First-principles data

Calculations on AlBeLa3O7 (P63, hexagonal) with r²SCAN+U yield a shear modulus of 63 GPa and a Young's modulus of 164 GPa. With r2SCAN, we obtain for the (110) Na3AlO4 surface (Imma, orthorhombic) a surface energy of 0.41 J/m2. Calculations on the (011) Sn2TlMg2As5 surface (P1, triclinic) with r²SCAN+rVV10 (remark: may be polar) yield a surface energy of 0.78 J/m2. Calculations on TiYSbO6 (P312, trigonal) with r²SCAN+rVV10, without spin-orbit coupling, over all directions yield an electron effective mass of 1.16 m_e. Calculations on RuMg2Ca3O3 (P4/nmm, tetragonal) with r²SCAN+rVV10 yield a formation energy of -2.14 eV/atom. Calculations on La4Zn3O9 (Cc) with r²SCAN+U yield a density of 6.69 g/cm³. With BEEF-vdW, we obtain for La2O2Te (I4/mmm, tetragonal) a magnetic moment of 0.00 μB/atom. With PBEsol, we obtain for YNiGe (Pnma) a volume of 17.2 Å³/atom.